* Ga2Al2NP3 (#160), (11-20) facet, 7.3 Å film: DFT-LDA valence band maximum below the vacuum level 5.67 eV
* CrFCl2 (#71), substitutional Br on the Cl site (Br_Cl), 1 in 16: DD-RSH-CAM theoretical largest energy gap near the Fermi level 5.255 eV, theoretical HOMO-LUMO gap 5.255 eV, net spin magnetization integrated over the cell 0.000 μB, largest single-site spin moment (m_max) 2.661 μB
* SrCaSO (#109): DFT (PBEsol) (remark: doubtful: the cell and its end members may not have kept one structure) E_mix (ref. SrCaO2 and SrCaS2, both I41/amd) 138.7 meV atom⁻¹
* MgHg2Se3 (#44): GW (G0W0 from r2SCAN) theoretical Eg^dir 0.918 eV
* Nb2WTiO8 (Cmmm), (010) surface, 3.4 Å film: r2SCAN+rVV10 surface energy σ 1.41 J/m2
* ThCoSb (#216): HSE06 hybrid DFT theoretical largest energy gap near the Fermi level 1.143 eV, theoretical HOMO-LUMO gap 1.143 eV
* MgAg2TeSe4 (#74): OFR2 density of states within about 0.4 eV of the Fermi energy 0.335 states/eV per atom
* PdGa3, (100) film, about 8 Å thick: r2SCAN meta-GGA (remark: doubtful) density of states within about 0.2 eV of the Fermi energy 0.279 states/eV per atom
* SrMg2Ti2O7 (#44), neutral antisite Mg on the Ti sublattice (Mg_Ti), 24-atom cell: r2SCAN+D3(BJ) (remark: doubtful: the moment doesn't fit the electron count, so bands are partly filled on this k-mesh) net spin magnetization integrated over the cell 1.875 μB, largest single-site spin moment (m_max) 0.636 μB
* MgBeCd2Te4 (#8): DFT (PBEsol) softest optical mode frequency at q = 0 (negative if unstable) 30.85 cm^-1
* cubic CeO2: PBE0 theoretical largest energy gap near the Fermi level 4.336 eV, theoretical HOMO-LUMO gap 4.336 eV; vs experimental value: band gap 3.2 eV (cubic)
* SrNi4Sn2 (#140), (101) facet, 5.5 Å film: HSE06 hybrid DFT E_vac − EF 3.63 eV
* Cs2InCl5 (I4mm): SG4 average electron effective mass 0.66 mₑ
* At2Br (C2), sheet, 1 layer: DFT-LDA valence band maximum below the vacuum level 5.91 eV
* Ta2W4CN5 (P3m1): vdW-DF2 density of states within about 0.4 eV of the Fermi energy 0.386 states/eV per atom
* Y8FeSb3Se4 (#166): DFT (PBEsol) V/N 25.2 Å³ per atom
* Mg5Rh4In (#123), neutral Mg interstitial (Mg_i), 40-atom cell, from the pure elements: DFT (PBEsol) E_form 2.81 eV
* WCo (#166): r2SCAN meta-GGA lattice parameter a 2.689 Å, length of lattice vector c 13.16 Å, ρ 14.67 g cm⁻³, avg. NN distance rNN 2.688 Å, shortest interatomic distance 2.688 Å
* Cs2ZnSi (#63), neutral Cs vacancy (V_Cs), 32-atom cell: r2SCAN meta-GGA (remark: doubtful: the moment doesn't fit the electron count, so bands are partly filled on this k-mesh) net spin magnetization integrated over the cell 0.780 μB, largest single-site spin moment (m_max) 0.070 μB
* AuAlS2 (#13), (010) facet, 14.1 Å film: DFT (PBEsol) surface energy σ 0.52 J/m2
* Ir2PtCuAl8 (#89), neutral antisite Pt on the Ir sublattice (Pt_Ir) (next to 8 Al and 2 Cu), 24-atom cell: TASK density of states within about 0.4 eV of the Fermi energy 0.362 states/eV per atom
* CaZn (#63), neutral interstitial H atom (H_i), 24-atom cell: DFT-LDA density of states within about 0.4 eV of the Fermi energy 0.741 states/eV per atom
* In2AlPSb2 (#156), substitutional Cd on the In site (Cd_In) (site 3 of 4), 1 in 16: DFT-LDA (remark: doubtful) net spin magnetization integrated over the cell 0.344 μB, largest single-site spin moment (m_max) 0.074 μB
* Cs3RbK2Sb2 (P3m1), (11-20) surface, 6.1 Å film: HSE06 hybrid DFT (remark: doubtful: it includes the strain energy of another functional's geometry) surface energy σ 0.15 J/m2
* fcc VH2, substitutional Sn on the vanadium site (Sn_V), 1 in 16: TM (remark: doubtful: the result may owe much to the strain of another method's geometry) density of states within about 0.4 eV of the Fermi energy 0.552 states/eV per atom, spin polarization ratio near the Fermi energy 11.28 %, net spin magnetization integrated over the cell 10.56 μB, largest single-site spin moment (m_max) 1.178 μB
* CoFe (#187): r2SCAN meta-GGA density of states within about 0.4 eV of the Fermi energy 0.979 states/eV per atom, spin polarization ratio near the Fermi energy -73.56 %, largest single-site spin moment (m_max) 2.757 μB; vs experimental value: Fe0.5Co0.5 (B2, Pm-3m): ordered moment 3 μB (for Fe, ordered alloy, approximate value, polarised neutron diffraction)
* Fe6CoNi (#123): DFT (PBEsol) ρ 8.508 g cm⁻³, avg. NN distance rNN 2.426 Å, mean nearest-neighbour (NN) distance of cobalt for a coordination number of 8 2.422 Å, mean nearest-neighbour (NN) distance of nickel for a coordination number of 8 2.438 Å
* β-Nb2C, substitutional Pb on the Nb site (Pb_Nb), 1 in 18: DFT-LDA density of states within about 0.4 eV of the Fermi energy 0.490 states/eV per atom
* SrLa4Se5 (#139): MS-B86bl theoretical electronic band gap 0.00 eV
* Ni2CuS6 (#12): rVV10 V/N 17.0 Å³ per atom
* Ti6AuAs2 (#157), neutral As vacancy (V_As), 27-atom cell, from the pure elements: HSE06 hybrid DFT (remark: doubtful: it includes the strain energy of another functional's geometry) E_form 5.23 eV
* Y3GeTe2 (#12), substitutional I on the Te site (I_Te) (site 1 of 3), 1 in 12: HSE06 hybrid DFT density of states within about 0.4 eV of the Fermi energy 0.302 states/eV per atom